Computed values

DFT (PBEsol) predicts that SnCdZn2O4 [Pm, monoclinic] has a calculated band-gap energy of 1.08 eV.